DFT results

MnSnS2 (manganese tin sulfide) (space group R-3m)
functional: DFT (r2SCAN)
V/N: 21.3 Å3/atom

Sc2Rh4ZnIn intermetallic (space group P4/mmm)
functional: DFT (r2SCAN)
V/N: 15.6 Å3/atom